PET-OMat-S (machine-learned potential) gives a phosphorus dopant on a sulfur site (site 1 of 3) in TaMoS₃Se (space group P3m1) (1 in 12) (remark: doubtful: it includes the strain energy of another functional's geometry) a substitutional energy of 1.85 eV. DFT-r2SCAN predicts that a germanium dopant on a phosphorus site (site 2 of 4) in B₂Al₃P₄As (space group R3m) (1 in 16) (remark: doubtful) has a substitutional energy of 0.94 eV. DFT-PBE predicts that a cobalt dopant on a cadmium site in Pd₅CdSe (space group P4/mmm) (1 in 4) has a substitutional energy of 1.85 eV. DFT-PBEsol gives a tantalum dopant on a titanium site in TiSe₂O₆ (space group P2₁/c) (1 in 4) (remark: doubtful: it includes the strain energy of another functional's geometry) a substitutional energy of 1.03 eV.